Within r2SCAN, tetragonal Ba2Pt3ZnGa4 (P-4m2) is found to have an interband imaginary permittivity ε″ at 3 eV of 7.8 and an interband imaginary permittivity ε″ at 5 eV of 6.1.

cubic LaPd3Se4 (Pm-3n) was studied in r2SCAN, where its interband imaginary permittivity ε″ at 3 eV equals 7.1 and its interband imaginary permittivity ε″ at 5 eV equals 7.5.

millerite (nickel sulphide) was studied in r2SCAN, where its interband imaginary permittivity ε″ at 0.5 eV equals 19, its interband imaginary permittivity ε″ at 0.75 eV equals 41, its interband imaginary permittivity ε″ at 1 eV equals 31, its interband imaginary permittivity ε″ at 1.25 eV equals 26, its interband imaginary permittivity ε″ at 1.5 eV equals 25 and its interband imaginary permittivity ε″ at 2 eV equals 19.

Within r2SCAN, Ba2Pt6SnSb (C2/m) is found to have an interband imaginary permittivity ε″ at 0.5 eV of 41, an interband imaginary permittivity ε″ at 0.75 eV of 32, an interband imaginary permittivity ε″ at 1 eV of 30, an interband imaginary permittivity ε″ at 1.25 eV of 25, an interband imaginary permittivity ε″ at 1.5 eV of 23 and an interband imaginary permittivity ε″ at 2 eV of 19.

orthorhombic KCuZrTe2S (Cmcm) was studied in r²SCAN+rVV10, where its interband imaginary permittivity ε″ at 3 eV equals 4.4 and its interband imaginary permittivity ε″ at 5 eV equals 6.7.

trigonal Fe7Co2 (P-3m1) was studied in r2SCAN, where its interband imaginary permittivity ε″ at 3 eV equals 15 and its interband imaginary permittivity ε″ at 5 eV equals 5.9.

Ca2AgSn (Fm-3m) was studied in r2SCAN, where its interband imaginary permittivity ε″ at 0.5 eV equals 1.9, its interband imaginary permittivity ε″ at 0.75 eV equals 19, its interband imaginary permittivity ε″ at 1 eV equals 26, its interband imaginary permittivity ε″ at 1.25 eV equals 15, its interband imaginary permittivity ε″ at 1.5 eV equals 20 and its interband imaginary permittivity ε″ at 2 eV equals 15.

tetragonal YPd5S (P4/mmm) was studied in r2SCAN, where its interband imaginary permittivity ε″ at 3 eV equals 13 and its interband imaginary permittivity ε″ at 5 eV equals 9.4.

Within r2SCAN, hexagonal ScMgAl (P6_3/mmc) is found to have an interband imaginary permittivity ε″ at 3 eV of 14 and an interband imaginary permittivity ε″ at 5 eV of 7.0.

Within r2SCAN, Rh4Zn2SnGe (P4/mmm) is found to have an interband imaginary permittivity ε″ at 3 eV of 11 and an interband imaginary permittivity ε″ at 5 eV of 5.7.

Within r2SCAN, tetragonal MgPtCuZn (I-4m2) is found to have an interband imaginary permittivity ε″ at 0.5 eV of 50, an interband imaginary permittivity ε″ at 0.75 eV of 39, an interband imaginary permittivity ε″ at 1 eV of 40, an interband imaginary permittivity ε″ at 1.25 eV of 20, an interband imaginary permittivity ε″ at 1.5 eV of 14 and an interband imaginary permittivity ε″ at 2 eV of 8.1.

tetragonal CuAg2Au (I4/mmm) was studied in r2SCAN, where its interband imaginary permittivity ε″ at 3 eV equals 5.1 and its interband imaginary permittivity ε″ at 5 eV equals 4.4.

Within r2SCAN, TbCoC2 (Amm2) is found to have an interband imaginary permittivity ε″ at 3 eV of 11 and an interband imaginary permittivity ε″ at 5 eV of 6.4.

MgZnSi (Pnma) was studied in r2SCAN, where its interband imaginary permittivity ε″ at 3 eV equals 45 and its interband imaginary permittivity ε″ at 5 eV equals 5.5.

Within r2SCAN, ZrTaAs (I4/mmm) is found to have an interband imaginary permittivity ε″ at 3 eV of 16 and an interband imaginary permittivity ε″ at 5 eV of 12.

tetragonal HfNiIrGa (I-4m2) was studied in r2SCAN, where its interband imaginary permittivity ε″ at 3 eV equals 16 and its interband imaginary permittivity ε″ at 5 eV equals 14.